Simulation summary

crystal; space group; case; theory; result
Sr2Zn2OSe2F2; I4/mmm; -; WC; calculated band gap 2.1 eV
anhydrite (CaSO4); Cmcm; -0.8% uniaxial strain along [100]; DFT-HSE06; calculated smallest direct gap 8.629 eV